Calculations on the (10-10) InGaS3 surface (R32) (3.7 Å film) with DFT (PBE) yield a surface energy γ of 0.02 J m⁻².

With MS2, we obtain for the (11-20) hexagonal gallium monophosphide surface (9.7 Å film) (remark: doubtful: it includes the strain energy of another functional's geometry) a surface energy γ of 0.77 J m⁻². As measured, GaP (zinc-blende, F-43m) has a surface energy of 1.9 J/m² ((110) face).